Computed values

When monoclinic Pd<sub>5</sub>Ag<sub>2</sub>Bi in C2/m is calculated with r2SCAN meta-GGA, the DOS near E<sub>F</sub> (about ±0.4 eV) is 0.389 states/eV per atom.